{"compound": "MgIn3Sn2", "space_group": "Cmmm", "method": "r2SCAN", "imaginary part of the dielectric constant due to interband transitions at 3 eV": 6.3, "imaginary part of the dielectric constant due to interband transitions at 5 eV": 1.3}